BaSrHfTiO6 [P4/nmm] by PBEsol => calculated smallest direct gap 1.852 eV
cubic tin fluoride (SnF2) [No. 225], cell parameters taken from PbF2 by PBE => calculated smallest direct gap 3.524 eV
TaVO5 [Cmcm], at 2 GPa by PBE0 => calculated smallest direct gap 3.252 eV
rock-salt InN [No. 225], cell parameters taken from ScN by PBEsol => calculated smallest direct gap 2.045 eV; vs expt.: unstrained InN (P63mc): band gap 0.7 eV (approximate)
3R-MoS2 by GW (G0W0@PBE) => calculated smallest direct gap 2.308 eV
tausonite (SrTiO3), +2.4% strain applied along the [111] axis by GW (G0W0@PBE) => calculated smallest direct gap 3.511 eV; vs expt.: unstrained SrTiO3 (Pm-3m): smallest direct gap 3.74 eV (photoelectrolysis quantum efficiency)
GaAl2P3 [P3m1], -1.5% biaxial strain in the (11-20) plane, other dimensions held by HSE06@PBE => calculated smallest direct gap 3.021 eV
rhombohedral PbBrI [No. 160], ε_biax = +2.4% in the (0001) plane by HSE06@PBE => calculated smallest direct gap 3.092 eV